DFT results

formula, space group, case, method, remark, result
monoclinic HfO2, P21/c, La on Hf's site next to Sc on Hf's site, DFT-HSE06, the host may rearrange around La_Hf–Sc_Hf(+1); a lower state of La_Hf–Sc_Hf(+1) may be missing; the host may rearrange around La_Hf(+2); the host may rearrange around Sc_Hf(+1), binding energy for Fermi level at the host's own trapped hole's level (isolated defects minus complex) 1.31 eV
monoclinic zirconia, -, calcium–fluorine defect pair (Ca_Zr–F_i), DFT-HSE06, Ca_Zr–F_i can rearrange into a lower defect; F_i can rearrange into a lower defect, binding energy for Fermi energy at mid-gap (isolated defects minus complex) 0.12 eV; binding energy for Fermi energy at the conduction band edge (isolated defects minus complex) 0.12 eV